formula & space group & method & result \\
\hline
Zr8Mo & #139 & r2SCAN & length of lattice vector a 10.84 Å; c 3.394 Å; ρ_calc 6.871 g/cm3; average nearest-neighbor distance 2.963 Å \\
Cd2Be4Se3Te3 & P3m1 & evGW@r2SCAN & calculated smallest valence-to-conduction band gap at the same k-point 1.836 eV \\
Mn6ZnGe & #187 & LDA & net magnetization 2.16 μB/atom \\
C5H4N2O2 & P21/m & r2SCANh & calculated band-gap energy 3.99 eV \\